[transition-state theory on r2SCAN+rVV10] Mo(110) (clean surface), reaction HexSH → C6H13* + S* + H* (in which further bonds part too; HexSH = hexanethiol), in-plane cell area 1.12 nm², pressure of the gas 10 Pa (remark: this method missed its lab check on sticking probabilities; crowded by its periodic images; other bonds change too; with estimated vibrations): log10 of the net rate per site in s⁻¹, ignoring competing reactions (150 °C) = 3.6, log10 of the net rate per site in s⁻¹, ignoring competing reactions (250 °C) = 4.3, log10 of the net rate per site in s⁻¹, ignoring competing reactions (350 °C) = 4.3, log10 of the net rate per site in s⁻¹, ignoring competing reactions (450 °C) = 4.3
[r2SCAN+rVV10] amorphous MoO3 with 4.1 × 10¹⁴ OH/cm² (model of Mo native oxide), bis(2,4-dimethylpentadienyl)ruthenium adsorbed, 1.46 nm² periodic slab model (remark: a structure isn't fully relaxed; includes a surface proton's move; its electronic state is in doubt; one patch of a glass that a learned potential made): change in the cell's dipole moment on adsorption (positive if its positive end points outward) = 1.95 e Å